Computed values

Task: estimate the GFN1-xTB (tight binding) result for Mo₂W₂S₇Se (space group P3m1) (-2% biaxial strain in the (0001) plane) (remark: doubtful: it relaxed to a cell whose proportions differ from the given one's by over 8%).
Answer: electron effective mass 1.00 m0

Task: estimate the DFT-PBEsol result for Cu₂AgCo₂ (space group C2/m) (-1% uniaxial strain along [001]).
Answer: longest center-to-vertex distance in the Co coordination polyhedron 2.825 Å and average Poisson strain 0.428 %